Simulation summary

Task: estimate the PBEsol result for MgLaCu2Al (I-4m2, no. 119).
Answer: lowest optical phonon at the zone centre (negative if imaginary) 103.2 cm⁻¹

Task: estimate the PET-OMat-S+D3(BJ) (machine-learned potential) result for HfSnPtSe6 (R3) (+2.4% biaxial strain in the (0001) plane).
Answer: lowest optical phonon at the zone centre (negative if imaginary) 39.96 cm⁻¹

Task: estimate the r2SCAN result for Sc3GeSe2 (Immm, no. 71) (uniaxially strained by -1.5% along [100]).
Answer: lowest optical phonon at the zone centre (negative if imaginary) 111.9 cm⁻¹

Task: estimate the PBEsol result for In6P4SbAs (Cm, no. 8) ((010)-plane biaxial strain: +3%, cell clamped out of plane).
Answer: lowest optical phonon at the zone centre (negative if imaginary) 37.17 cm⁻¹

Q: What does r²SCAN+D4 give for AgGaSe2O8 (C2/m, no. 12)?
A: The lowest optical phonon at the zone centre (negative if imaginary) is 54.33 cm⁻¹, the mean electronic relative permittivity is 3.350 and the long-wavelength refractive index (mean over directions) is 1.830.

Task: estimate the PBEsol result for IrCo3GeSi3 (R3, no. 146).
Answer: lowest optical phonon at the zone centre (negative if imaginary) 137.7 cm⁻¹

Task: estimate the PBEsol result for PtNiCuAl3 (P4mm, no. 99).
Answer: lowest optical phonon at the zone centre (negative if imaginary) 88.57 cm⁻¹

Q: What does PBEsol give for Hg3Zn5S5Se3 (P3m1)?
A: The lowest optical phonon at the zone centre (negative if imaginary) is 13.47 cm⁻¹.